DFT results

formula, space group, system, method, result, measured
Nb2Co3Ag, #166, -, PBE, cell volume per atom 14.3 Å^3/atom, -
β-Ti3Au, -, -0.8% (001) biaxial strain, r2SCAN, calculated bandgap energy 0.00 eV, "unstrained Ti3Au (A15, Pm-3n): band gap 0 eV (a metal, no gap)"